Calculated properties

Within r2SCAN+rVV10, a surface Hf atom (bonded to 5 O and 2 F, and to O of the adsorbate; 1.4 Å below the adsorbate-free surface's top heavy atom) beside adsorbed atomic O on fluorinated monoclinic HfO₂(001) with 7.6 × 10¹⁴ bridging F atoms/cm² (surface coverage 0.95 nm⁻²) (remark: one of several forms of this termination; the surface is metastable, as it has a lower form) is found to have a smallest bond length d(Hf–O) of 2.09 Å, a longest Hf–O bond length of 2.27 Å, a smallest bond length d(Hf–F) of 2.10 Å, a longest Hf–F bond length of 2.14 Å and a d(Hf–O_ads) of 2.07 Å.